Computed values

* NiRhO3 (R-3): r²SCAN+U density 6.88 g/cm^3, decomposition energy (negative if stable) 78 meV per atom, density of states at the Fermi level 0.59 per eV per atom
* RbBa3Ca12Nb16O48 (Fm-3): r²SCAN elastic shear modulus 88 GPa, Young's modulus E 228 GPa